{"compound": "trigonal VSn₄S₆Se₄", "space_group": "P3m1", "method": "HISS", "remark": "doubtful: the k-mesh, or the interpolation on it, may be too coarse", "total magnetic moment per atom [μB per atom]": 0.1}